* HfSiO$_{4}$ in the amorphous state, reaction Hf-O + H2S → Hf-SH + H-O of one molecule with one Hf-O bond, one bond selected for low E$_{product}$, r = 1.97 Å, θ(Hf–O–Hf) = 107°, nearest neighbors of attacked Hf: 6 O, of leaving O: 2 Hf: r2SCAN+rVV10 (remark: this method missed its lab check on reaction energies; a learned potential made the glass; other bonds change too; the search is unsure in glasses with a metal; the attacked bond doesn't fully break) ΔG$_{rxn}$ (25 °C, each gas at 1 bar) -0.52 eV, ΔG$_{rxn}$ (400 °C, each gas at 1 bar) 0.10 eV, ΔG$_{rxn}$ (900 °C, each gas at 1 bar) 0.88 eV
* gaseous Cu(acac)(PMe3), name: (acetylacetonato)(trimethylphosphine)copper: ωB97X-D3(BJ) zero-point vibrational energy 6.213 eV
* cubic C in Fd-3m, No. 227, (O$_{C}$ + As$_{C}$) complex, charge +1, Cs symmetry, atom: the defect's O, with 2 C and 1 As as neighbours: HSE06 at r2SCAN's lattice highest local vibrational mode (LVM) frequency with only this atom allowed to move 885 cm⁻¹
* gas-phase protolysis Pt(CH3)2(cod) + CH3CH2OH → Pt(CH3CH2O)(CH3)(cod) + CH4, cod: 1,5-cyclooctadiene: PW6B95-D3(BJ)//ωB97X-D3(BJ) (remark: the same calculation in ωB97M-V missed its lab check on activation energies) Δ‡H at 298 K (singlet PES, referenced to separated reactants) 120.8 kJ/mol
* adsorbate-free W (110) facet, O atom (in C3NiO3; bonded to C) of the adsorbed product of the step Ni(CO)4 → Ni(CO)3* + CO*, coverage = 0.88/nm2: r2SCAN ΔSCF on r2SCAN+rVV10 geometries (remark: not checked against measurements; the product may have lower forms) O 1s BE shift, initial-state part (adsorbate-free surface WF added, reference: O bonded to C in gas-phase Ni(CO)$_{4}$) -0.11 eV
* α-Ge, (V$_{Ge}$ + C$_{Ge}$) complex, at the measured lattice, charge -3, spin 1/2, about Cs symmetry, nucleus: C with 3 Ge at 1.99 to 2.00 Å, part of the defect and with the most spin: r2SCAN on HSE06 geometries (remark: in a test radical the isotropic part was over 25% off the all-electron value) ¹³C isotropic hyperfine parameter a$_{iso}$ 137 MHz, ¹³C anisotropic hyperfine parameter b (A∥ = a + 2b) 50.8 MHz
* trimethylsilylated α-cristobalite SiO$_{2}$(101), with 2.4 OSiMe3 and 2.4 OH per nm², reaction O-H* + WF6 → O-WF5* + HF (first ligand exchange), simulation cell of area 1.63 nm²: r2SCAN+rVV10 (remark: charges from the smooth valence density) Bader atomic charge on the reacting O centre at the saddle point -1.37 e, Bader atomic charge on the reacting H centre at the saddle point 0.71 e, Bader atomic charge on the reacting W centre at the saddle point 3.37 e, Bader atomic charge on the reacting F centre at the saddle point -0.71 e
* a-InGaZnO (In:Ga:Zn = 5:1:6), O atom (bonded to 3 In and 1 Zn at 1.90 to 2.40 Å), melt-quench model no. 7, without defects: HSE06 on r2SCAN geometries (remark: such values missed their lab check; a learned potential made the glass) ¹⁷O quadrupole coupling C_Q (eQV_zz/h) 3.26 MHz
* a-InGaZnO (In:Ga:Zn = 1:3:6), O atom (bonded to 4 Zn at 1.95 to 2.09 Å), melt-quench model no. 5, without defects: DFT (r2SCAN) (remark: such values missed their lab check; a learned potential made the glass) ¹⁷O quadrupole coupling C_Q (eQV_zz/h) 1.77 MHz, quadrupole asymmetry parameter η 0.63
* a free-standing (101) film of 8 cation layers cut from monoclinic (P21/c) ZrO2, with 3 H2O taken up on each face per 42 Å² cell: r2SCAN+rVV10 (remark: not checked against measurements; sensitive to the arrangement of H; the k-mesh can miss a band edge) electron affinity measured from the bulk E$_{C}$ to the mean of the two surface vacuum levels 2.04 eV
* β-PbF2(111), reaction Pb(NMe2)2* → Pb vacancy + Pb(NMe2)2(g) at a top Pb atom (originally bonded to 7 F), 1.35 nm² cell: RPBE//r2SCAN+rVV10 (remark: not checked against measurements; may include a rearrangement of the surface; the vacancy's form may be peculiar to r2SCAN+rVV10) energy required for desorption of the etch product 0.50 eV
* CCOH(ads) → CCO(ads) + H(ads) on RuAl(110) with mixed Al/Ru termination: harmonic transition-state theory on rev-vdW-DF2 (remark: this method missed its lab check on barriers) log10 of the forward rate coefficient in s⁻¹ at 200 °C 5.3, log10 of the forward rate coefficient in s⁻¹ at 300 °C 6.6, log10 of the forward rate coefficient in s⁻¹ at 400 °C 7.5, 300 °C reverse rate constant per site at unit coverages, log10(k/s⁻¹) -1.3
* cleavage of the Mo–O bond by aqueous F⁻ in the MoO$_{2}$(OH)-OMoO$_{2}$OH cluster model of MoO$_{3}$, extra explicit waters: 3, etchant: 1 M, path: new group binds to the metal first: DLPNO-CCSD(T)/CBS//B3LYP-D4 plus ωB97M-V/SMD solvation (remark: this method missed its lab check; the change with temperature is unreliable; the metal has fewer neighbors than in many solids, so may react far more easily than its film; the metal may hold too few waters; ωB97M-V's barriers on metals are below measured ones; forms with a further bridge, which can be much lower, were left out) log10 of the pseudo-first-order Eyring rate constant per bond in s⁻¹ at 80 °C and 1 mol/L etchant 4.8
* SiGe etching by aqueous HF$_{2}$⁻ plus NH$_{4}$⁺ (cluster GeH$_{2}$(OH)-SiH$_{3}$, Ge-Si bond broken), with 3 extra waters treated explicitly, 1 mol L⁻¹ preassembled etchant, direct pathway involving no adduct: ωB97M-V/C-PCM//B3LYP-D4 (remark: this method missed its lab check) ΔG of the reactant complex vs. separated reactants (25 °C) 25.2 kJ/mol, ΔG(separated reactants → TS, 25 °C) for concerted Ge–F formation, Ge–Si cleavage and H transfer 153.3 kJ/mol, free energy of the product complex with respect to the isolated reactants at 25 °C -17.3 kJ/mol
* a-InGaZnO (In:Ga:Zn = 3:2:1), O atom (bonded to 3 In and 1 Zn; 2.97 Å from the defect) at an O vacancy (charge 0; the missing O was bonded to 2 In, 1 Ga and 1 Zn; nearest metals Ga at 1.5 Å, In at 2.1 Å, In at 2.6 Å, Zn at 2.9 Å and Zn at 3.0 Å): DFT (r2SCAN) (remark: such values missed their lab check; a learned potential made the glass) ¹⁷O quadrupole coupling C_Q (eQV_zz/h) -3.70 MHz, quadrupole asymmetry parameter η 0.65
* unsupported (0001) film of hexagonal (P-3m1) La$_{2}$O$_{3}$, 6 cation layers thick, indexed on a 3.9 × 3.9 × 6.1 Å cell, 2×2 cell, bare, doped with 2 N for O and 1 O vacancy per 53 Å² cell, dopants in the second cation layer: r2SCAN+rVV10 (remark: not checked against measurements) mean change on doping in the bond vectors of cation layer 1, counted from the face near the dopants 0.71 Å, mean change on doping in the bond vectors of cation layer 2, counted from the face near the dopants 0.61 Å, mean change on doping in the bond vectors of cation layer 3, counted from the face near the dopants 0.14 Å, mean change on doping in the bond vectors of cation layer 4, counted from the face near the dopants 0.05 Å, mean change on doping in the bond vectors of cation layer 5, counted from the face near the dopants 0.03 Å, mean change on doping in the bond vectors of cation layer 6, counted from the face near the dopants 0.03 Å